α-quartz GeO2 in P3121, H on O's site by r2SCAN => distance from the H atom to its nearest neighbour, Ge (charge +1) 1.52 Å, displacement of the H atom from the lattice site (charge +1) 0.16 Å, distance from the H atom to its nearest neighbour, Ge (charge -1) 1.57 Å, displacement of the H atom from the lattice site (charge -1) 0.40 Å
germanium-I, H_Ge by r2SCAN (remark: this charge state isn't settled) => distance from the H atom to its nearest neighbour, Ge (charge -1) 1.59 Å, displacement of the H atom from the lattice site (charge -1) 1.08 Å, distance from the H atom to its nearest neighbour, Ge (charge -2) 1.58 Å, displacement of the H atom from the lattice site (charge -2) 1.08 Å, distance from the H atom to its nearest neighbour, Ge (charge -3) 1.56 Å, displacement of the H atom from the lattice site (charge -3) 1.19 Å
α-germanium telluride in R3m, #160, H_Te by HSE06 => distance from the H atom to its nearest neighbour, Ge (charge +1) 1.62 Å, displacement of the H atom from the lattice site (charge +1) 1.13 Å, distance from the H atom to its nearest neighbour, Ge (charge -1) 1.72 Å, displacement of the H atom from the lattice site (charge -1) 1.26 Å
alpha-GeSe in Pnma, interstitial H by HSE06 => distance from the H atom to its nearest neighbour, Ge (charge +1) 1.52 Å, distance from the H atom to its nearest neighbour, Ge (charge -1) 1.76 Å